Calculated properties

- m-Hf0.5Zr0.5O2 (111) slab in vacuum (P21/c, 5 cation layers), 3 NH3 adsorbed on each side of the slab per 49 Å² cell, alternating Hf and Zr cation planes: LDA on r2SCAN+rVV10 geometries (remark: not checked against measurements) surface energy (mean of both faces, relative to the crystal and free NH3 at 0 K) 0.2 J/m2, energy relative to the bulk monoclinic (P21/c) phase and free NH3 at 0 K 58.7 meV per cation
- slab model of the orthorhombic Pbcn HfO2 (111) surface (free-standing, 5 cation layers), indexing cell 4.9 × 5.7 × 5.2 Å, biaxial strain: -3%, adsorbates: none: one-shot HSE06 on r2SCAN+rVV10 orbitals and geometries (remark: not checked against measurements; it may have no barrier to the lower form; only metastable) surface energy (mean of both faces, relative to the equally strained crystal) 1.4 J/m2, energy relative to the bulk monoclinic (P21/c) phase without strain 528.9 meV per cation